According to r2SCAN+D4, the (001) face of lanthanum bismuth oxide (LaBiO3) (P4/nmm, #129) has an ionization potential (IP) of 3.52 eV.
At the r2SCAN+rVV10 level, lithium mercury cadmium chloride (Li8HgCd3Cl16) (Pm, #6) shows a crystallographic density Dx of 3.30 g/cc and an atomization energy per atom of 3.11 eV per atom.
At the r2SCAN level, magnesium indium gallium oxide (MgIn2Ga2O7) (P63mc, #186) shows a crystallographic density Dx of 6.05 g/cc, a signed distance to the hull of all other phases (positive above) of 33 meV atom⁻¹ and an atomization energy per atom of 4.81 eV per atom.
At the effective-mass theory with HSE06 parameters and dopant level, in ionisation statistics level, GaP:Mg ([Mg] = 1×10¹⁴ cm⁻³, ε = +0.6%) shows a freeze-out temperature of 61.8 K.
According to r2SCAN+rVV10, barium germanide (Ba2Ge) (Pnma, #62) has a crystallographic density Dx of 5.05 g/cc, a signed distance to the hull of all other phases (positive above) of -67 meV atom⁻¹ and an atomization energy per atom of 3.50 eV per atom.
At the PBE level, the HO-Si-CH2-Si-PH2 dimer structure shows an energy cost of strain and steric crowding of 0.58 eV per dimer.
According to r2SCAN ΔSCF with a full core hole, the H3CO–Si–Si(O)–PH2 dimer structure (applied strain: +1%) has a Si 2p XPS shift of the left-hand atom of 0.72 eV.
According to PBE, a surface with F–Si–NH–Si(NH)–F dimers at a strain of −1% has an energy cost of strain and steric crowding of 0.77 eV per dimer and an electron removal energy of 5.12 eV.